First-principles data

When SrZn3Ga intermetallic in I4mm is calculated with GGA-PBEsol, the density of states within about 0.2 eV of the Fermi level is 0.436 states/eV per atom, the Drude plasma energy (mean over directions) is 5.873 eV, the Drude plasma energy (in the basal plane) is 5.729 eV, the Drude plasma energy (along c) is 6.151 eV, the resistivity times mean free path, ρλ (mean over directions) is 11.48 10⁻¹⁶ Ω m² and the resistivity times mean free path, ρλ (in the basal plane) is 11.09 10⁻¹⁶ Ω m².
We ran r²SCAN on cadmium nitride (CdN2) in P6/mmm and found that its calculated band gap is 0.00 eV.
We ran r²SCAN on 27R-SiC in R3m (+1.6% biaxial strain in the (0001) plane, other dimensions held) and found that its static dielectric constant is 10.1. Experimentally, unstrained SiC (4H, P63mc) has a static permittivity of 10.1.
When lanthanum zinc silicide (LaZnSi) in Pmmm is calculated with GGA-PBEsol, the density of states within about 0.2 eV of the Fermi level is 0.600 states/eV per atom, the shear modulus (Hill average) is 59.27 GPa, the Young's modulus (Hill average) is 143.3 GPa, the Drude plasma energy (mean over directions) is 3.091 eV, the resistivity times mean free path, ρλ (mean over directions) is 19.71 10⁻¹⁶ Ω m² and the Poisson's ratio (Hill average) is 0.209.
We ran LDA on ScIrSn intermetallic in F-43m and found that its lowest optical phonon at the zone centre (negative if imaginary) is 141.8 cm⁻¹.
We ran GGA-PBEsol on AgMg3Zn2 in Amm2 and found that its volume is 17.4 Å³ per atom.
When Zr4CuZn in P4/mmm is calculated with r²SCAN, the lowest optical phonon at the zone centre (negative if imaginary) is 79.92 cm⁻¹.
When Tl2PbI2Cl2 in Cm is calculated with AM05 (remark: doubtful), the hole mass (harmonic mean over directions) is 1.348 m_e.
When barium calcium tungsten sulfide (BaCaW2S8) in I-4 is calculated with AM05 (remark: doubtful), the mean electronic relative permittivity is 6.188 and the long-wavelength refractive index (mean over directions) is 2.487.
We ran r²SCAN on NaIn3P2S2 in P-4m2 and found that its formation energy is -0.71 eV per atom.
We ran PET-OMat-S (machine-learned potential) on LiSrBi intermetallic in P4/nmm and found that its formation energy is -0.81 eV per atom.
When TaWPt6 intermetallic in P-6m2 is calculated with SCAN, the formation energy is -0.57 eV per atom.
When Li2RaSiSe4 in I-42m is calculated with HSE06, the calculated smallest direct gap is 2.999 eV and the hole mass (harmonic mean over directions) is 0.785 m_e.
We ran HSE06 on FeIr2Cd3 intermetallic in P4/mmm (on the lattice of FeIr2Al3) and found that its net magnetic moment is 0.51 μB per atom.
We ran AM05 on InGaAl4P2As4 in Cm (+3% biaxial strain in the (100) plane) and found that its calculated smallest direct gap is 0.988 eV.
When SrClBr in R-3m (+0.5% biaxial strain in the (11-20) plane) is calculated with r²SCAN+D3(BJ)-ATM, the calculated band gap is 5.29 eV.
When Zn4TeSe3 in P-43m is calculated with Stillinger-Weber (force field), the volume is 24.3 Å³ per atom.
When strontium silver lead germanide (SrAg2PbGe) in Imm2 is calculated with HSE06, the bulk modulus is 51 GPa.
We ran GGA-PBEsol on scandium gallium aluminum nitride (Sc2GaAlN4) in P4/mmm and found that its volume is 10.2 Å³ per atom.
We ran optB86b-vdW on titanium niobium boride (TiNb3B4) in Pmm2 and found that its volume is 11.2 Å³ per atom.
We ran N12 on ZrHfZn intermetallic in I4mm (on the lattice of ZrTiZn) and found that its density of states within about 0.2 eV of the Fermi level is 0.925 states/eV per atom and its mean Fermi velocity is 3.388 10⁵ m/s.
When ordered Ga0.5Al0.5N in P4/nmm is calculated with PET-MAD-S 1.6 (machine-learned potential), the mean lattice thermal conductivity at 300 K is 15.06 W/(m K), the lattice thermal conductivity across the c axis at 300 K is 15.44 W/(m K), the lattice thermal conductivity along the c axis at 300 K is 14.32 W/(m K) and the mean lattice thermal conductivity at 300 K with a single isotope of each element is 15.14 W/(m K).
When Sc3Se2Te2 in C2/m is calculated with N12, the density of states within about 0.2 eV of the Fermi level is 0.389 states/eV per atom.
When Zr2PdSi2 in Immm is calculated with r²SCAN, the density of states within about 0.2 eV of the Fermi level is 0.571 states/eV per atom.